First-principles data

[r2SCAN meta-GGA] interstitial H in a-InGaZnO4 cooled at a rate of 3 K ps⁻¹, H bound to Zn/Ga at 1.59/1.74 Å, q = -1, no O closer to H than the one at 2.36 Å (remark: a learned potential made the glass; this method's wavenumbers just missed their lab check): highest harmonic wavenumber of H = 1904 cm-1, Bader charge of H = -0.45 e